lithium–vanadium neutral-atom pair in isolation, most stable electronic state found, E = 0 for the dissociated atoms by scalar-relativistic PBE0 (remark: not checked against measurements) -> interaction energy (0.07 Å apart) 8781.4 eV, interaction energy (0.1 Å apart) 5198.3 eV, interaction energy (0.125 Å apart) 3666.4 eV, interaction energy (0.15 Å apart) 2721.5 eV, interaction energy (0.2 Å apart) 1638.9 eV, interaction energy (0.25 Å apart) 1047.8 eV
fluorine–strontium neutral-atom pair in isolation, most stable electronic state found, E = 0 for the dissociated atoms by scalar-relativistic MP2 (remark: not checked against measurements) -> interaction energy (0.45 Å apart) 962.8 eV, interaction energy (0.5 Å apart) 719.9 eV, interaction energy (0.6 Å apart) 419.4 eV, interaction energy (0.7 Å apart) 244.3 eV, interaction energy (0.8 Å apart) 141.6 eV, interaction energy (0.9 Å apart) 83.21 eV
Sc + Sc system (two neutral atoms in free space), most stable electronic state found, E = 0 for the dissociated atoms by scalar-relativistic PBE0 (remark: not checked against measurements) -> interaction energy (1.1 Å apart) 51.09 eV, interaction energy (1.2 Å apart) 33.60 eV, interaction energy (1.3 Å apart) 21.89 eV, interaction energy (1.4 Å apart) 14.02 eV, interaction energy (1.5 Å apart) 8.652 eV, interaction energy (1.6 Å apart) 5.068 eV
gallium–tellurium neutral-atom pair in isolation, most stable electronic state found, E = 0 for the dissociated atoms by scalar-relativistic ωB97M-V (remark: not checked against measurements; the basis may hold a barely bound electron too tightly) -> interaction energy (0.4 Å apart) 4623.5 eV